Computed values

With DFT (r2SCAN), we obtain for a random solid solution of Sr0.083Ca0.917Ta2O6 (#62) a volume per atom of 12.5 A^3/atom. Calculations on a (001)-oriented Ba2Pd(AsO4)2 surface (#12) (outermost layer O, subsurface O and Ba) with DFT (r2SCAN) yield a shift of the outer O atoms toward the vacuum, relative to the slab midplane of -0.08 Å. Calculations on P-Cu2MoS4 with r2SCAN+rVV10 with HSE06 band edges (remark: only lower bounds) yield a p-type Fermi-level pinning energy relative to the valence band maximum of -0.02 eV and an n-type doping limit (E_CBM − EF) of -0.42 eV. Calculations on a (001)-oriented Ba(OH)Br surface (#62) (outermost layer Br, subsurface BaH, from the bulk band edges) with hybrid DFT (HSE06) yield an ionization energy of 7.02 eV. Calculations on a (001)-oriented surface of sodium neodymium iridium oxide NaNd2IrO6 (#14) (outermost layer NdO, subsurface NdO, from the bulk band edges) with DFT (r2SCAN) (remark: 4f levels left out) yield a CBM depth below vacuum of 3.04 eV. Calculations on a (011)-oriented surface of strontium zirconium fluoride Sr5Zr3F22 (#18) (outermost layer F, subsurface 2 F, F and F, from the bulk band edges) with DFT (r2SCAN) yield an ionization energy of 8.92 eV. With DFT (r2SCAN), we obtain for a (100)-oriented surface of lanthanum palladium silicide La4Pd3Si (#25) (outermost layer a half layer of La2Pd2, subsurface La2PdSi) a work function Φ of 2.70 eV. With hybrid DFT (HSE06), we obtain for the (010) surface of CaLa2TiO6 (P21/c) (ending in O over O and LaO, from the bulk band edges) a CBM depth below vacuum of 1.77 eV. Calculations on the point defect C(O) in barium titanium oxide BaTi4O9 (#59) (2b site (0.25, 0.75, 0.16)) with r2SCAN with HSE06 band edges (remark: further charges may be stable) yield an ε(+4/-2) − Ev of 3.18 eV and an Ec − ε(+4/-2) of 1.26 eV. With hybrid DFT (HSE06), we obtain for the Na(Ca)-Va(Ca) complex in fluorite CaF2 (remark: Na_Ca–v_Ca(-3) may not be converged) an ε(-2/-3) − Ev of 2.74 eV and an Ec − ε(-2/-3) of 6.71 eV. Calculations on the (010) surface of Y6CrGe2S14 (P1) (ending in S over S and Y) with DFT (r2SCAN) yield a mean E_surf of 0.65 J m⁻² and an azimuthally averaged mean surface stress (tensile > 0) of 2.0 N/m. Calculations on Br on C's site in C (Fd-3m) with DD-RSH-CAM yield an ε(0/-1) − Ev of 4.38 eV and an Ec − ε(0/-1) of 1.19 eV. Calculations on a (100)-oriented surface of magnesium oxide MgO2 (#205) (outermost layer O, subsurface Mg, from the bulk band edges) with DFT (r2SCAN) yield a CBM depth below vacuum of 1.46 eV. With DFT (r2SCAN), we obtain for a random solid solution of Lu2Ti0.7Sn1.3O7 (#227) a volume per atom of 12.1 A^3/atom. Calculations on a (0001)-oriented hexagonal Ge2Sb2Te5 surface (#164) (outermost layer Te, subsurface Sb) with r2SCAN+rVV10 yield an energy per unit area to cleave the crystal of 20.1 meV/Å² and a mean tensile surface stress (τ11 + τ22)/2 of 0.2 N/m. Calculations on the (010) surface of Mn2HfWO8 (Cmmm) (ending in 2 O over Mn2HfWO4, from the bulk band edges) with hybrid DFT (HSE06) yield an ionization energy of 7.78 eV.